acetic acid adsorbed on bare β-Si3N4(0001) (coverage 0.67 per nm², intact) was studied in RPA+rSE@PBEsol//r2SCAN+rVV10 (remark: not checked against measurements; the surface is metastable, as it has a lower form; at best metastable, as a reacted form is lower in r2SCAN+rVV10), where its electronic adsorption energy ΔE_ads, exothermic negative equals -2.74 eV.
Within ωB97M-V//r2SCAN+rVV10, tris(N,N'-diisopropylformamidinato)yttrium adsorbed on α-cristobalite SiO2(101) with 4.9 single silanols per nm² (coverage 0.61 per nm², intact) (remark: the same calculation in r2SCAN+rVV10 missed its lab check) is found to have an electronic adsorption energy ΔE_ads, exothermic negative of -1.29 eV.
Hf(NMe2)4 adsorbed on fluorinated monoclinic HfO2(-111), with 18.3 F per nm² (intact molecule, surface coverage 0.76 nm^-2) was studied in RPA@PBEsol//r2SCAN+rVV10 (remark: not checked against measurements; the surface is metastable, as it has a lower form; a bond of the surface opens), where its electronic adsorption energy ΔE_ads, exothermic negative equals -2.37 eV.
W(CO)6 on the Si(100)-(2×1):H surface, one H on every dimer atom (intact molecule, surface coverage 0.85 nm^-2) was studied in r2SCAN+rVV10 (remark: not checked against measurements), where its electronic adsorption energy ΔE_ads, exothermic negative equals -0.42 eV.
acetylacetone (enol) adsorbed on amorphous Al2O3 with 7.2 F per nm² (intact molecule, surface coverage 0.90 nm^-2) was studied in RPBE-D3//r2SCAN+rVV10 (remark: not checked against measurements; one small patch, and a learned potential made the glass; the surface is metastable, as it has a lower form), where its electronic adsorption energy ΔE_ads, exothermic negative equals -1.68 eV.
Within rev-vdW-DF2, CF4 on TiN(111) terminated by a complete O layer in the following N positions, with H on one third of the O (intact molecule, surface coverage 1.08 nm^-2) (remark: not checked against measurements; an idealized termination) is found to have an electronic adsorption energy ΔE_ads, exothermic negative of -0.21 eV.
Within r2SCAN+rVV10//rev-vdW-DF2, CH4 adsorbed on Ru(10-15) (remark: the same calculation in rev-vdW-DF2 missed its lab check) is found to have an adsorbate binding energy (negative = attractive) of -0.43 eV.
iPrOH adsorbed on Ge(100)-(2×1), with one Cl on each dimer atom (intact molecule, surface coverage 0.78 nm^-2) was studied in HSE06-D3//r2SCAN+rVV10 (remark: not checked against measurements), where its electronic adsorption energy ΔE_ads, exothermic negative equals -0.35 eV.
CO* on Mo(110) was studied in optB88-vdW//rev-vdW-DF2 (remark: the same calculation in rev-vdW-DF2 missed its lab check), where its adsorbate binding energy (negative = attractive) equals -1.91 eV and its formation energy (gas-phase references: CH4, H2O, H2) equals 0.72 eV.
SiMe3(OMe) adsorbed on Si0.5Ge0.5(100)-(2×1), with one H on each dimer atom (intact molecule, surface coverage 0.82 nm^-2) was studied in rev-vdW-DF2//r2SCAN+rVV10 (remark: not checked against measurements; one random arrangement of the alloy), where its electronic adsorption energy ΔE_ads, exothermic negative equals -0.36 eV.